DFT results

Compound	Symmetry	System	Theory	Lattice parameter a [Å]	c [Å]	avg. dopant–NN distance (4 neighbors) [Å]	Change in cell volume per atom [%]
In4NAs3	#115	Si substituting for N, 1 in 4	DFT-r2SCAN	4.204	11.58	2.621	3.865